| Compound | Symmetry | System | Functional | Remark | Result |
|---|---|---|---|---|---|
| LiSn₃BiTe₅ | R3m, #160 | (11-20) face, 8.8 Å thick film | DFT-HSE06 | - | ionization energy 4.8 eV |
| Sc₄PdNi₂Zn | R-3m, #166 | - | DFT-PBEsol | - | density of electronic states g(E) within roughly 0.4 eV on either side of the Fermi level 0.747 states/eV per atom |
| ZrPd2Zn2 | P4/mbm | - | MACE-MPA-0 (machine-learned potential) | - | bulk modulus B0 130 GPa |
| RbCl₂ | I4/mmm, #139 | - | DFT-HSE06 | - | computed largest Eg near the Fermi energy 3.531 eV; computed E_LUMO − E_HOMO 3.531 eV |
| CuZn₂Al | - | film with its surfaces parallel to the (100) planes, with a thickness of about 9 Å, orientation given in the ordered crystal's own axes | DFT-PBEsol | - | length of lattice vector a 4.895 Å; lattice parameter b 5.242 Å; average nearest-neighbor distance 2.592 Å; vertical distance between the top and bottom atoms 6.709 Å |
| YNbN₂ | P6₃/mmc, #194 | tantalum-for-niobium substitution, 1 out of 8 | AM05 | doubtful: it includes the strain energy of another functional's geometry | energy of substitution -0.1 eV |
| A15 Mo₃Ge | - | bismuth-for-molybdenum substitution, 1 out of 24 | DFT-PBEsol | - | energy of substitution 4.2 eV |
| RbGeF₂Cl | P2₁/m, #11 | (010) face, 18.0 Å thick film | DFT-HSE06 | - | E_vac − E_CBM 1.9 eV |
| GdB₂ | P6/mmm, #191 | (11-20) face, 8.2 Å thick film | PBEsol+U | doubtful: it includes the strain energy of another functional's geometry | E_surf 2.1 J/m2 |
| Sc5As4S | I4/m | (100) surface, 8.5 Å film | DFT-r2SCAN | - | density of electronic states g(E) within roughly 0.2 eV on either side of the Fermi level 0.296 states/eV per atom |
| Nb₃W₃Mo₂ | R-3m, #166 | neutral antisite molybdenum on the tungsten sublattice (next to 6 Nb and 2 W), supercell size: 32 atoms, reference: pure elements | DFT-PBEsol | - | energy of formation -0.1 eV |
| Ta₅Si₃ | Fmmm, #69 | palladium-for-silicon substitution (9-fold site), 1 out of 12 | PET-OMat-S (machine-learned potential) | - | energy of substitution 1.6 eV |
| CaAu₂In | P6₃/mmc, #194 | (10-10) face, 4.1 Å thick film | DFT-HSE06 | doubtful | work function φ 3.6 eV |
| SrHgSn | P6₃mc, #186 | (11-20) face, 9.8 Å thick film | DFT-PBEsol | - | average nearest-neighbor distance 2.987 Å; film thickness t from the outermost nuclear positions 7.743 Å; closest atom–atom distance 2.837 Å |
| Sr₂Cu₃InGe₄ | P-4m2, #115 | - | r²SCAN+SOC | - | density of electronic states g(E) within roughly 0.4 eV on either side of the Fermi level 0.305 states/eV per atom |
| Zr5AlC2 | P-6m2 | Pb substituting for Al, 1 in 4 | BEEF-vdW | - | energy of substitution -0.1 eV |
| PdSn₆Bi₂ | P31m, #157 | neutral tin vacancy (2-fold site), 27 atoms per supercell | DFT-HSE06 | - | density of electronic states g(E) within roughly 0.4 eV on either side of the Fermi level 0.412 states/eV per atom |
| Ca₂ZnNAs | P2₁/m, #11 | - | DFT-r2SCAN | - | closest atom–atom distance 1.908 Å |
| CaY₂As₂ | P4/mbm, #127 | - | sX-LDA | - | computed band gap Eg 0.0 eV |
| ordered NbCoSi₀.₂₅Ge₀.₇₅ | P-43m, #215 | - | DFT-PBEsol | - | CBM effective mass 0.23 m_e |
| zinc-blende ZnSe | F-43m | P substituting for Zn, 1 in 16 | r²SCAN+rVV10 | - | total spin moment per cell 0.998 μ_B; highest spin magnetic moment among all atomic sites 0.427 μ_B |
| RbSiH3 | P21/m | (001) surface, 13.2 Å film | r²SCAN+D3(BJ) | - | E_surf 0.3 J/m2 |
| ordered Cd₀.₂₅Hg₀.₇₅S₀.₅Se₀.₅ | Amm2, #38 | - | Stillinger-Weber (force field) | - | volume per atom 26 Å³ per atom |
| ordered Hf₀.₃₇₅Zr₀.₅Ti₀.₁₂₅N | Cm, #8 | neutral antisite hafnium on the zirconium sublattice (site 1 of 4), supercell size: 48 atoms, reference: pure elements | DFT-r2SCAN | - | energy of formation 0.1 eV |